First-principles data

Task: estimate the PET-OMat-S (machine-learned potential) result for intermetallic Nb3CrMo4 in P4/mmm.
Answer: volume 16 Å³ per atom

Task: estimate the r2SCAN result for ordered In0.6Al0.4P in I-4m2 ((001) in-plane biaxial strain of +2%).
Answer: volume 24 Å³ per atom

Task: estimate the HISS result for lanthanum vanadium nickel oxide (La2VNiO6) in R-3 (remark: not the ground state).
Answer: volume 12 Å³ per atom

Q: What does optB86b-vdW give for ordered Mg0.25Cd0.75S0.5Se0.5 in R3m?
A: The volume is 26 Å³ per atom.